Simulation summary

compound & symmetry & system & method & result \\
\hline
Y2GaCrO6 & P21/c & - & HSE & computed smallest direct gap 4.53 eV; computed fundamental gap including spin–orbit effects 4.53 eV \\
tetragonal spinel lithium zinc niobate & - & (110) surface plane & r²SCAN & surface energy per unit area 0.89 J/m2 \\
Li$_2$Au$_4$In$_3$ & C2/m, monoclinic & (001) surface plane & the study of adsorption in BEEF-vdW (on RPBE's structures) & BEEF-vdW error estimate for E$_{ads}$(H) 0.09 eV; BEEF-vdW error estimate for E$_{ads}$(Cl) 0.12 eV; BEEF-vdW ensemble standard deviation of E$_{ads}$(H) − E$_{ads}$(Cl) 0.15 eV \\
Zr$_6$PtBi$_2$ & P-62m, hexagonal & - & r²SCAN & mean atomic volume 22.8 Å³ per atom \\
LaFe$_9$Ga$_4$C & I4/mcm, tetragonal & - & r²SCAN & theoretical density 7.49 g/cm³; E$_{compound}$ − E$_{competing}$ phases 56 meV/atom; E$_{coh}$ per atom 4.50 eV/atom; electronic DOS g(E$_F$) 0.59 per eV per atom \\
LiZr$_2$Te$_4$ & P2/m, monoclinic & - & r²SCAN+rVV10 & enthalpy of formation -1.11 eV/atom \\
Hf$_2$CuSi$_4$ & Cmcm, orthorhombic & (041) surface plane & r²SCAN & work function φ 4.88 eV \\
CaCoOSe & P6$_3$mc, hexagonal & - & r²SCAN+rVV10 & G-modulus 33 GPa; Young's modulus (Y) 87 GPa \\